Within HSE, CsScS$_{2}$ [R-3m] is found to have a calculated band gap of 2.63 eV.

W4Rh [R-3m] (on the lattice of Nb4Rh) was studied in HSE12s, where its calculated band gap equals 0.00 eV.

Mg2Zn3Se4Te [Imm2] (at 2 GPa) was studied in r2SCAN+D4, where its calculated band gap equals 1.94 eV.

Within TASK, MgCdZn$_{2}$Te$_{4}$ [Cm] is found to have a calculated band gap of 2.55 eV.

Sc$_{4}$Ti$_{2}$MgZnN$_{2}$ [I4/mmm] was studied in LDA (VWN), where its calculated band gap equals 0.00 eV.

Within HSE, ordered Si$_{0.5}$Sn$_{0.5}$ [I2$_{1}$2$_{1}$2$_{1}$] is found to have a calculated band gap of 0.76 eV.

Within sX-LDA, PtSeS [P2/m] (remark: doubtful: the gap is so narrow that the bands may be crossed or inverted) is found to have a calculated band gap of 0.07 eV.

In$_{3}$GaAsP$_{3}$ [R3m] was studied in HISS, where its calculated band gap equals 1.30 eV.